Compound	Symmetry	Method	Result
V9Cu	Cmmm	r²SCAN	interband ε2 (0.5 eV) 100; interband ε2 (0.75 eV) 39; interband ε2 (1 eV) 29; interband ε2 (1.25 eV) 23; interband ε2 (1.5 eV) 19; interband ε2 (2 eV) 20
La3NiGa	C2/m	r²SCAN	resistivity times mean free path along worst axis 28.3 ×10⁻¹⁶ Ω m²